{"compound": "TiYO₃F", "space_group": "C2/m, monoclinic", "system": "mobile electrons", "method": "HSE06+SOC", "remark": "The electrons are so heavy that they may hop rather than move in bands, which the calculation assumes", "maximum S²σ/τ at room temperature [×10¹⁰ W/(m K² s)]": 12, "maximum S²σ/τ at 600 K [×10¹⁰ W/(m K² s)]": 15, "maximum S²σ/τ at 900 K [×10¹⁰ W/(m K² s)]": 16}
{"compound": "LiSr3SbO6", "space_group": "R-3c", "system": "electrons", "method": "HSE06+SOC", "maximum S²σ/τ at room temperature [×10¹⁰ W/(m K² s)]": 2.6, "maximum S²σ/τ at 600 K [×10¹⁰ W/(m K² s)]": 7.3, "maximum S²σ/τ at 900 K [×10¹⁰ W/(m K² s)]": 13}
{"compound": "α-Ca(BH4)2", "space_group": "Fddd", "system": "holes", "method": "r2SCAN+SOC", "maximum S²σ/τ at room temperature [×10¹⁰ W/(m K² s)]": 15, "maximum S²σ/τ at 600 K [×10¹⁰ W/(m K² s)]": 33, "maximum S²σ/τ at 900 K [×10¹⁰ W/(m K² s)]": 41}
{"compound": "Nb2P4O15", "space_group": "P21", "system": "holes", "method": "HSE06+SOC", "remark": "The holes are so heavy that they may hop rather than move in bands, which the calculation assumes", "maximum S²σ/τ at room temperature [×10¹⁰ W/(m K² s)]": 1.6, "maximum S²σ/τ at 600 K [×10¹⁰ W/(m K² s)]": 1.7, "maximum S²σ/τ at 900 K [×10¹⁰ W/(m K² s)]": 2.2}
{"compound": "AlInSeS₂", "space_group": "Cmc2₁, orthorhombic", "system": "mobile holes (h⁺)", "method": "r2SCAN+SOC", "maximum S²σ/τ at room temperature [×10¹⁰ W/(m K² s)]": 17, "maximum S²σ/τ at 600 K [×10¹⁰ W/(m K² s)]": 37, "maximum S²σ/τ at 900 K [×10¹⁰ W/(m K² s)]": 48}
{"compound": "Cs2Te2", "space_group": "Pbam", "system": "holes", "method": "r2SCAN+SOC", "remark": "The undoped crystal's own electrons and holes change the coefficient by 10 μV/K or more up to 10¹⁸ per cm³ at 900 K, and the second set's often at heavier doping and lower temperature too. Those values hang on the gap, and on giving electrons and holes the same relaxation time. r2SCAN usually makes a gap too narrow. HSE06 gives these bands a gap of 1.74 eV", "maximum S²σ/τ at room temperature [×10¹⁰ W/(m K² s)]": 7.2, "maximum S²σ/τ at 600 K [×10¹⁰ W/(m K² s)]": 20, "maximum S²σ/τ at 900 K [×10¹⁰ W/(m K² s)]": 28}
{"compound": "YSb3S6", "space_group": "P21/m", "system": "electrons", "method": "r2SCAN+SOC", "remark": "The undoped crystal's own electrons and holes change the coefficient by 10 μV/K or more up to 10¹⁸ per cm³ at 900 K, and the second set's often at heavier doping and lower temperature too. Those values hang on the gap, and on giving electrons and holes the same relaxation time. r2SCAN usually makes a gap too narrow. HSE06 gives these bands a gap of 1.49 eV", "maximum S²σ/τ at room temperature [×10¹⁰ W/(m K² s)]": 5.5, "maximum S²σ/τ at 600 K [×10¹⁰ W/(m K² s)]": 10, "maximum S²σ/τ at 900 K [×10¹⁰ W/(m K² s)]": 14}
{"compound": "AsSeI", "space_group": "P2₁/c, monoclinic", "system": "mobile electrons", "method": "r2SCAN+SOC", "maximum S²σ/τ at room temperature [×10¹⁰ W/(m K² s)]": 7.7, "maximum S²σ/τ at 600 K [×10¹⁰ W/(m K² s)]": 18, "maximum S²σ/τ at 900 K [×10¹⁰ W/(m K² s)]": 26}
{"compound": "scheelite-type HfSiO4", "space_group": "I41/a", "system": "electrons", "method": "r2SCAN+SOC", "remark": "The electrons are so heavy that they may hop rather than move in bands, which the calculation assumes", "maximum S²σ/τ at room temperature [×10¹⁰ W/(m K² s)]": 19, "maximum S²σ/τ at 600 K [×10¹⁰ W/(m K² s)]": 20, "maximum S²σ/τ at 900 K [×10¹⁰ W/(m K² s)]": 21}
{"compound": "delta-yttrium sesquisulfide", "system": "mobile holes (h⁺)", "method": "r2SCAN+SOC", "maximum S²σ/τ at room temperature [×10¹⁰ W/(m K² s)]": 2.8, "maximum S²σ/τ at 600 K [×10¹⁰ W/(m K² s)]": 5.7, "maximum S²σ/τ at 900 K [×10¹⁰ W/(m K² s)]": 9.7}
{"compound": "marcasite-type FeSe2", "space_group": "Pnnm", "system": "holes", "method": "r2SCAN+SOC", "remark": "The undoped crystal's own electrons and holes change the coefficient by 10 μV/K or more up to 10¹⁸ per cm³ at 600 K and up to 10¹⁹ at 900 K, and the second set's often at heavier doping and lower temperature too. Those values hang on the gap, and on giving electrons and holes the same relaxation time. r2SCAN usually makes a gap too narrow", "max. power factor/τ (Seebeck magnitude ≥ 100 μV/K, T = 300 K) [×10¹⁰ W/(m K² s)]": 7.5}
{"compound": "AgAsSe3F6", "space_group": "C2/m", "system": "electrons", "method": "HSE06+SOC", "maximum S²σ/τ at room temperature [×10¹⁰ W/(m K² s)]": 6.6, "maximum S²σ/τ at 600 K [×10¹⁰ W/(m K² s)]": 12, "maximum S²σ/τ at 900 K [×10¹⁰ W/(m K² s)]": 15}